[DFT (r2SCAN)] Sn₃Pb₅O₁₂ (space group P1, #1), +1% biaxial strain in (001), no Poisson relaxation: nearest-neighbor distance averaged over all atoms = 2.126 Å, d_min(O–first shell) = 2.014 Å, longest O–neighbour distance in the first coordination sphere = 2.361 Å
[DFT (r2SCAN)] Cd2GeSiAs4 (space group I-4): computed lowest direct band-gap energy E_dir = 0.587 eV